Computed values

compound  space group  theory  result
Pd₂AuCu₂  Cmcm, #63  PBEsol  bulk modulus B_0 184 GPa
Ir₃NiB₃  R3̄, #148  r²SCAN  formation energy per atom -0.21 eV/atom